Computed values

When Sb on Si's site near the interface of SiO2 on Si0.75Ge0.25(001) strained to Si (1.7 Å from interface 1 in a-SiO2, coordinated by 4 O) is calculated with r²SCAN (remark: one site in one model; includes a wider rearrangement of the stack; the same calculation in HSE06 missed its lab check), the transition level above valence band of Si0.75Ge0.25 (0/-1) is 0.41 eV.
We ran r²SCAN on a Si vacancy near the interface of HfO2/SiO2 on Si0.75Ge0.25(001) pseudomorphically strained to Si (3.1 Å beneath interface 1 in Si0.75Ge0.25, upper (001) Si0.75Ge0.25–SiO2 interface) (remark: one site in one model; a metastable level in HSE06; the defect moves or rebonds away from this site; a nearby site is lower; a lower state of another sort isn't counted; the same calculation in HSE06 missed its lab check) and found that its transition level above valence band of Si0.75Ge0.25 (-1/-2) is 0.08 eV.
When B on Si's site with added H near the interface of pseudomorphic Si0.75Ge0.25 on Si(001) (3.4 Å deep in Si0.75Ge0.25, measured from interface 1) is calculated with TASK (remark: one site in one model; one charge is only metastable; the passivant doesn't stay bonded at the defect; the same calculation in HSE06 missed its lab check), the transition level above valence band of Si0.75Ge0.25 (0/-2) is 0.92 eV.